Calculations on an O atom (in CO2; bonded to C, and to Si of the surface) of reacted CO2 (inserted into a surface Si-Si bond) on Si(100)-(2×1) with every dimer capped by one NH2 and one H, the NH2 groups aligned on one side of the row (coverage 0.85 per nm²) with HSE06 ΔSCF on r2SCAN+rVV10 geometries (remark: other products may be lower) yield an O 1s core-level binding energy (CLBE, from the surface's pre-adsorption vacuum level, aligned to one measured peak) of 536.22 eV.

Calculations on an O atom (in O3; bonded to O, and to Cl of the surface) of reacted O3 (turned into ClO3 (with Cl from the slab, on Si)) on Cl-terminated α-cristobalite SiO2(101) (4.9 Cl/nm²) (coverage 0.61 per nm²) with PBEsol ΔSCF on r2SCAN+rVV10 geometries (remark: its lab check passed, but had no case like this; other products may be lower; less sure, as electrons probably drifted into a level that the hole pulls down) yield an O 1s core-level binding energy (CLBE, from the surface's pre-adsorption vacuum level, aligned to one measured peak) of 541.19 eV and a XPS chemical shift of O 1s from the substrate component of 2.79 eV.

Calculations on a surface O atom (bonded to 2 La, and to Mo of the adsorbate; 1.0 Å above the adsorbate-free surface's top heavy atom) beside intact adsorbed MoF6 on bare hexagonal La2O3(0001) (coverage 0.83 per nm²) with PBEsol ΔSCF on r2SCAN+rVV10 geometries (remark: its lab check passed, but had no case like this; partly dissociated, with a bond stretched by over 18%; at best metastable, as a reacted form is lower; a bond of the surface opens; a little less sure, as it converged slowly) yield an O 1s core-level binding energy (CLBE, from the surface's pre-adsorption vacuum level, aligned to one measured peak) of 536.11 eV.

With PBEsol ΔSCF on r2SCAN+rVV10 geometries, we obtain for a surface O atom (bonded to 2 Zr, and to Zr of the adsorbate; 0.3 Å below the adsorbate-free surface's top heavy atom) beside the adsorbed product of the step O-H* + ZrBr4 → O-ZrBr3* + HBr on hydroxylated monoclinic ZrO2(-111), with 4.5 bridging OH per nm² (coverage 0.75 per nm²) (remark: its lab check passed, but had no case like this; the product may have lower forms) an O 1s core-level binding energy (CLBE, from the surface's pre-adsorption vacuum level, aligned to one measured peak) of 534.57 eV and a XPS chemical shift of O 1s from the substrate component of -0.26 eV.